* MgZnTe (24.4% Mg) (space group F-43m), randomly substituted solid solution: r2SCAN+rVV10 mean atomic volume 29.4 Å³ per atom
* SrMnO(BO3) (space group Pnma), (101) face, terminated by O (out of SrO3), with B, SrO2 (out of SrO3) and Sr beneath, from the bulk band edges: r2SCAN+U CBM depth below vacuum 2.47 eV
* scheelite-type RbReO4 (101) surface, O-terminated, with O, Re and O beneath, from the bulk band edges: HSE06 CBM depth below vacuum 4.01 eV
* U3Fe4Ge4 (100) surface (space group Immm), U3Fe4Ge4-terminated, with U3Fe4Ge4 beneath: r²SCAN mean in-plane tensile surface stress 1.8 N/m
* ErCoGa5 (space group P4/mmm), (001) surface, ending in ErGa over 2 Ga: r²SCAN E_vac − E_F 3.51 eV
* CuAlTeS (space group Cc), Si-for-Al substitution, in the growth regime where the defect forms most readily: r2SCAN with HSE06 band edges formation energy for E_F in the middle of the band gap 1.25 eV
* Mo(Se0.75S0.25)2 (space group P63/mmc), randomly substituted solid solution: r2SCAN+rVV10 mean atomic volume 20.1 Å³ per atom
* Cs2Mn3Te4 (010) surface (space group Ibam), Mn-terminated, with CsTe2 beneath, from the bulk band edges: r2SCAN+rVV10 CBM depth below vacuum 3.21 eV
* MgBe2S3 (space group Cc), S monovacancy, crystallographic site 4a located at 0.36, 0.23, 0.63: r2SCAN with HSE06 band edges (remark: further charges may be stable) number of singly occupied orbitals in the +2 charge state 0.00, number of singly occupied orbitals in the +1 charge state 1, number of singly occupied orbitals in the 0 charge state 0.00
* Ba5B4O10F2 (100) surface (space group C2/c), terminated by half a layer of Ba, with O beneath, from the bulk band edges: HSE06 ionization potential 4.34 eV
* rutile GeO2 (space group P42/mnm), defect pair of an As-for-Ge substitution and an Al-for-Ge substitution: r²SCAN E_bind (Al_Ge^{-} + As_Ge^{+} -> (Al_Ge-As_Ge)^{0}, isolated defects minus complex) 0.45 eV
* MgCdZn2Te4 (110) surface (space group I-42m), MgCdTe2-terminated, with Zn2Te2 beneath, from the bulk band edges: r2SCAN+rVV10 ionization potential 5.49 eV
* Ti3Ru4Zn (10-11) surface (space group R-3m), Zn-terminated, with Ru beneath: r²SCAN E_vac − E_F 4.35 eV
* GaS (space group R-3m): r2SCAN+rVV10 energy above the hull (EAH) 6 meV atom⁻¹, cohesion energy 3.82 eV atom⁻¹, D_calc 3.91 g/cc; vs observed: GaS (P63/mmc): density 3.86 g/cm³ (298 K)
* SrCaO2 (space group I41/amd), self-trapped hole (STH): r²SCAN E_ST 0.45 eV
* Nb3Si2 (space group P4/mbm), (100) surface, ending in Nb over Si: r²SCAN E_vac − E_F 3.33 eV
* ordered zinc-blende InGaAs2, interstitial Zn diffusion, q = +2: RPA+ on HSE06's orbitals (remark: The program warned of gap_may_close) barrier height for (0 0 1) in-plane migration 0.72 eV
* MgPt5As (space group P4/mmm), (101) surface, ending in Pt over Pt and Pt: r²SCAN E_vac − E_F 4.90 eV
* Cd2TeSe (space group P-4m2), interstitial Te: r2SCAN+rVV10 with HSE06 band edges emission linewidth at 300 K for electron capture by the +1 charge state 0.30 eV
* CdZnTe2 (space group P-4m2), vanadium-for-Zn substitution: r2SCAN+rVV10 with HSE06 band edges E(0/+) - E_VBM 0.75 eV, donor ionization energy (0/+) 1.07 eV
* In2Te (021) surface (space group Cmcm), Te-terminated, with In beneath: r2SCAN+rVV10 surface energy γ 0.42 J/m²
* Co3Ru (10-11) surface (space group P-6m2), Ru-terminated, with Co beneath: r²SCAN E_vac − E_F 4.53 eV
* Y2MgHfO6 (010) surface (space group P21/c), terminated by half a layer of O, with half a layer of O and YO beneath: r²SCAN occupied surface-state energy relative to the VBM 0.82 eV, unoccupied surface-state depth (E_c − E_ss) 0.99 eV, mean in-plane tensile surface stress 0.1 N/m
* CaCr2Al20 (110) surface (space group Fd-3m), terminated by 5 Al, with 2 Al beneath and, on the other side, CaCrAl5-terminated, with 5 Al beneath: r²SCAN surface energy γ̄ (mean of top and bottom surfaces) 1.16 J/m², mean direction-averaged surface stress (tensile positive) 1.5 N/m
* Rb2Te3 (space group Pnma), H interstitial defect: HSE06 (remark: further charges may be stable) E(−/+) - E_VBM 0.59 eV, E_CBM - E(−/+) 0.79 eV
* monoclinic ZrO2 (space group P21/c), Y on Zr's site: PBE0 (remark: the host may rearrange around Y_Zr(+1)) E(0/+) - E_VBM 0.68 eV
* Rb2Hg3S4 (space group Ibam), Hg on S's site: r2SCAN+rVV10 with HSE06 band edges (remark: further charges may be stable) zero-phonon energy for hole capture at a centre of charge 0 1.45 eV, reorganisation energy λ for hole capture by a centre of charge 0 0.79 eV, avg. phonon energy (h⁺ capture at q = 0) 13 meV, classical activation barrier to radiationless hole capture at a centre of charge 0 0.14 eV, emission peak energy for radiative hole capture in charge state 0 0.66 eV, emission bandwidth at 300 K for hole capture by a center of charge 0 0.48 eV
* NiCu (0001) surface (space group R-3m), Cu-terminated, with Ni beneath: r²SCAN surface energy γ 1.60 J/m²
* Ba5Si2N6 (space group P212121), Tb on Ba's site, site 4a at 0.17 0.74 0.23, in equilibrium with the phases into which the crystal would decompose: r2SCAN with HSE06 band edges (remark: further charges may be stable) E_f(q = +1, E_F = E_VBM) -0.66 eV, E_f(q = -1, E_F = E_VBM) 4.36 eV
* Cu2Al2Te3Se (space group C2), (20-1) surface, ending in Te over Al, from the bulk band edges: r2SCAN+rVV10 CBM depth below vacuum 3.58 eV
* monoclinic HfO2, defect pair of a Mg-for-Hf substitution and a Mg-for-Hf substitution: HSE06 (remark: Mg_Hf–Mg_Hf(-4) may not be converged) metastable E(4−/3−) - E_VBM 1.86 eV, metastable E_CBM - E(4−/3−) 3.83 eV
* ZnSeO4·H2O (010) surface (space group C2/c), terminated by 2 O, with 2 H beneath, from the bulk band edges: HSE06 CBM depth below vacuum 4.79 eV